Simulation summary

[r²SCAN+rVV10] Cu3AsS4 (Pmn21): net spin moment = 0.00 μ_B/atom
[B3LYP] orthorhombic Nb₅W (Cmmm): net spin moment = 0.00 μ_B/atom
[r²SCAN+rVV10] rhombohedral Cu₃TaTeSe₃ (R3m): net spin moment = 0.00 μ_B/atom
[r²SCAN+rVV10] trigonal CsSnBiAs₂ (P3m1): net spin moment = 0.00 μ_B/atom
[HSE06] rhombohedral CsRbSn₂O₃ (R3̄m): net spin moment = 0.00 μ_B/atom
[r²SCAN+rVV10] monoclinic RbBrClF (P2₁/m): net spin moment = 0.00 μ_B/atom
[r²SCAN] tetragonal DyInPb₂ (P4/mmm) (remark: 4f moments left out): net spin moment = 0.00 μ_B/atom
[r²SCAN] Heusler Cu₂ZrIn: net spin moment = 0.00 μ_B/atom
[rev-vdW-DF2] tetragonal germanous chloride (P4₁2₁2): net spin moment = 0.00 μ_B/atom
[r²SCAN] orthorhombic Y₃CSb (Cmcm): net spin moment = 0.14 μ_B/atom
[r²SCAN] orthorhombic CaPdAu (Pnma): net spin moment = 0.00 μ_B/atom
[r²SCAN] rhombohedral TiNb₂B₄C (R3̄m): net spin moment = 0.00 μ_B/atom
[HSE06] trigonal BiGeAsO₆ (P312): net spin moment = 0.00 μ_B/atom
[r²SCAN] hexagonal TiCoSi (P6̄2m): net spin moment = 0.00 μ_B/atom
[r²SCAN+rVV10] orthorhombic CsCuSe₄ (P2₁2₁2₁): net spin moment = 0.00 μ_B/atom
[r²SCAN+rVV10] orthorhombic Cs₂CuVS₄ (Fddd): net spin moment = 0.00 μ_B/atom
[r²SCAN] matlockite-type barium hydride chloride: net spin moment = 0.00 μ_B/atom
[HSE06] monoclinic InGa₂S₃ (Cm): net spin moment = 0.00 μ_B/atom
[PBEsol] trigonal K₂Li₅Sb₂ (P3̄m1): net spin moment = 0.00 μ_B/atom
[r²SCAN] hexagonal strontium diboride (P6/mmm): net spin moment = 0.00 μ_B/atom
[r²SCAN+U] monoclinic thallium nickelate (P2₁/c): net spin moment = 0.20 μ_B/atom
[r²SCAN] CaY5As4 (P-3m1): net spin moment = 0.00 μ_B/atom
[r²SCAN] cubic LiLuPd₂ (Fm3̄m): net spin moment = 0.00 μ_B/atom
[r²SCAN] hexagonal Hf₂InS (P6̄m2): net spin moment = 0.00 μ_B/atom
[r²SCAN+rVV10] Tl4Sn2SiO3(PO4)2 (P21): net spin moment = 0.00 μ_B/atom
[r²SCAN] hexagonal SrCuSb (P6₃/mmc): net spin moment = 0.00 μ_B/atom
[r²SCAN+rVV10] orthorhombic zirconium(IV) oxide (Pca2₁): net spin moment = 0.00 μ_B/atom
[PBEsol] orthorhombic PdTiTe₂ (Pmn2₁): net spin moment = 0.00 μ_B/atom
[r²SCAN] hexagonal Li₂PtP (P6̄m2): net spin moment = 0.00 μ_B/atom
[r²SCAN+rVV10] BaPdTlBi (Cmcm): net spin moment = 0.00 μ_B/atom
[r²SCAN] hexagonal CaCu₂Cd₃ (P6/mmm): net spin moment = 0.00 μ_B/atom
[PBE] LuRh3CdIn (P3m1): net spin moment = 0.00 μ_B/atom